Simulation summary

Task: estimate the r²SCAN+D3(BJ) result for H6SeSBr2 (R3m) (+0.5% biaxial strain in the (0001) plane) (remark: doubtful: it relaxed to a cell whose proportions differ from the given one's by over 8%).
Answer: electron effective mass 0.53 m_e

Measurements on unstrained PtS (P42/mmc) find a band gap of 0.64 eV (thermal gap).
Q: What does GW (G0W0@PBE) give for tetragonal PtS (#131) (-1.5% biaxial strain in the (001) plane)?
A: The computed band gap is 0.99 eV.

Task: estimate the HSE06 result for rhombohedral Mg2LaTaO6 (#148).
Answer: formation energy -3.04 eV/atom

Task: estimate the PET-OMAD-S (machine-learned potential) result for A15 V3Pd (#223) (+0.5% uniaxial strain along [111]).
Answer: energy relative to the unstrained cell 0.211 meV/atom and uniaxial stress, positive in tension 1.002 GPa

Task: estimate the PBEsol result for Ba3SrNi2As2O12 (P-4m2).
Answer: formation energy -1.80 eV/atom

Task: estimate the OFR2 result for BaVS3 (Cmc21).
Answer: density of states within about 0.2 eV of the Fermi level 0.448 states/eV per atom, spin polarisation near the Fermi level 74.68 % and largest spin moment on one atom 0.749 μB

Task: estimate the PBEsol result for W6PtRh (P4/mmm).
Answer: volume 15.3 Å³/atom

Task: estimate the HSE06 result for orthorhombic Na3PTe4 (#31).
Answer: density 3.791 g/cm³, mean distance to the nearest neighbour 2.754 Å, lattice constant a 8.950 Å, lattice constant b 7.147 Å, lattice constant c 8.360 Å and mean distance from the Te site to its first shell of neighbours 2.479 Å

Q: What does HISS give for tetragonal Np2Te5 (#137) (remark: doubtful: the k-mesh, or the interpolation on it, may be too coarse)?
A: The magnetic moment is 1.14 μB/atom.

Q: What does LAK give for orthorhombic CdHgSeTe (#25) (+3% biaxial strain in the (010) plane, other dimensions held)?
A: The energy relative to the unstrained cell is 15.59 meV/atom and the mean in-plane stress, positive in tension is 2.260 GPa.

Task: estimate the EAM (force field) result for tetragonal Pt3Cu5 (#99) (remark: without LO-TO splitting).
Answer: highest zone-center phonon 256 cm-1

Q: What does DSH give for orthorhombic C14H8ClNO2 (#19) (at 3 GPa)?
A: The computed smallest direct gap is 3.603 eV.

Q: What does rVV10 give for C8H7IO2Ru (P-1)?
A: The electron effective mass is 1.90 m_e.

Q: What does optB88-vdW give for monoclinic Sr2Ni2CP2 (#12)?
A: The density of states within about 0.2 eV of the Fermi level is 0.457 states/eV per atom.

Task: estimate the HSE12s+SOC result for monoclinic Ca2La2Pd2CuAg (#8) (at 1 GPa).
Answer: computed band gap 0.00 eV

Q: What does r²SCAN give for tetragonal WNi4Al3 (#139) (+2% uniaxial strain along [001])?
A: The lattice constant a is 4.149 Å, the lattice constant c is 11.48 Å, the density is 8.390 g/cm³, the mean distance to the nearest neighbour is 2.511 Å, the shortest distance from Al to its first shell of neighbours is 2.501 Å and the longest distance from Al to its first shell of neighbours is 2.934 Å.

Task: estimate the SevenNet-0 (machine-learned potential) result for monoclinic Pb6CdSnSe8 (#10).
Answer: volume 28.9 Å³/atom

Task: estimate the LDA result for rhombohedral Ag3Cu3Sn2 (#160) (at 3 GPa).
Answer: density of states within about 0.2 eV of the Fermi level 0.218 states/eV per atom

Task: estimate the r²SCAN-L result for tetragonal Cs2MgSnTe4 (#121).
Answer: volume 39.9 Å³/atom

Q: What does r²SCAN give for cubic HfPtNi4 (#216) (+3.38% shear strain between [001] and [110])?
A: The mean distance to the nearest neighbour is 2.468 Å, the shortest distance from Hf to its first shell of neighbours is 2.743 Å and the longest distance from Hf to its first shell of neighbours is 2.943 Å.

Q: What does PET-OMAD-S (machine-learned potential) give for tetragonal TiTa4W5 (#123)?
A: The volume is 16.3 Å³/atom.

Q: What does SevenNet-l3i5 (machine-learned potential) give for rhombohedral NaRhF6 (#148) (+0.5% biaxial strain in the (0001) plane)?
A: The volume is 15.7 Å³/atom.

Task: estimate the r²SCAN+rVV10 result for trigonal Co3CuAl4 (#156).
Answer: bulk modulus 129 GPa

Task: estimate the mBJ result for orthorhombic MgPb3Se2Te2 (#35).
Answer: median energy of the optical transitions 3.092 eV

Q: What does TM give for tetragonal BeCdGeO4 (#82)?
A: The electron effective mass is 0.31 m_e.

Task: estimate the HSE06 result for CuO (P42/mmc) (+4.5% shear strain between [001] and [100]) (remark: doubtful).
Answer: computed smallest direct gap 1.102 eV

Task: estimate the vdW-DF2 result for orthorhombic CdSr2PtO5 (#71).
Answer: formation energy -1.81 eV/atom

Task: estimate the r²SCAN+D3(BJ) result for monoclinic GaBiS (#12).
Answer: mean distance from the Ga site to its 4 nearest neighbours 2.465 Å

Task: estimate the PBEsol+DMFT result for tetragonal K2NiCl5 (#107).
Answer: largest lasting moment of a d shell in the paramagnet 1.024 μB and largest instantaneous moment of a d shell 1.389 μB

Q: What does LDA give for tetragonal KNaMnH6 (#131)?
A: The hole mass (harmonic mean over directions) is 1.687 m_e, the largest spin moment on one atom is 2.979 μB and the energy relative to the F-43m order is 2.207 meV/atom.

Task: estimate the PET-OMAD-S (machine-learned potential) result for rhombohedral HgBiAsSe (#160).
Answer: formation energy 0.01 eV/atom

Q: What does PET-OMat-S (machine-learned potential) give for V2RhPd (P4/mmm) (remark: without LO-TO splitting)?
A: The highest zone-center phonon is 290 cm-1.